DFT results

Compound & Theory & Remark & Result \\
\hline
lone ruthenium adatom on a pseudomorphic Ni monolayer film on Cu(111) & RPBE & not checked against measurements; the added element's arrangement is assumed & minimum activation energy for surface diffusion by hopping 0.100 eV \\
single manganese atom on the (110) face of tungsten & RPBE & the same calculation in r2SCAN+rVV10 missed its lab check on barriers & minimum activation energy for surface diffusion by hopping 0.339 eV \\
single aluminum atom on the (100) face of molybdenum & r²SCAN+rVV10 & this method missed its lab check on barriers; the slab's magnetism may be an artefact & minimum activation energy for surface diffusion by hopping 1.399 eV; barrier for replacement of a surface-layer atom by the adatom (exchange process) 1.591 eV \\
a single Ru adatom on one layer of pseudomorphic Ni on Ru(0001) & PBEsol & not checked against measurements; the adatom is metastable, as it's lower once it enters or rearranges the surface; it may sink or react before it hops; it's partly embedded in the top layer; the added element's arrangement is assumed & minimum activation energy for surface diffusion by hopping 0.691 eV; barrier for replacement of a surface-layer atom by the adatom (exchange process) 0.104 eV \\
single copper atom on the (10$\bar{1}$0) face of cobalt & RPBE & the same calculation in r2SCAN+rVV10 missed its lab check on barriers & minimum activation energy for surface diffusion by hopping 0.108 eV; activation energy for adatom hopping in the second easiest direction 0.679 eV; barrier for replacement of a surface-layer atom by the adatom (exchange process) 1.223 eV \\
isolated Cu adatom on Ta(110) whose top layer contains Ti at a fraction of 1/4 & RPBE & not checked against measurements; the added element's arrangement is assumed & minimum activation energy for surface diffusion by hopping 0.323 eV \\